First-principles data

CsRb3Gd4Te8 (space group R-3m, no. 166)
functional: HSE12
harmonic mean of the directional hole effective masses: 0.327 m0
G_VRH: 17.06 GPa
Young's modulus (Voigt–Reuss–Hill average): 42.62 GPa
C11: 53.52 GPa
C12: 14.69 GPa
C13: 17.27 GPa

PtN2 (space group Pa-3, no. 205), (001) biaxial strain, ε = -0.8%
functional: HISS
remark: doubtful
harmonic mean of the directional hole effective masses: 0.302 m0

C5H6N2O5 (space group P-1, no. 2), at a pressure of 2 GPa
functional: LDA
harmonic mean of the directional hole effective masses: 1.961 m0

NaZrPO5 (space group C2/c, no. 15)
functional: r2SCAN
remark: doubtful
harmonic mean of the directional hole effective masses: 0.864 m0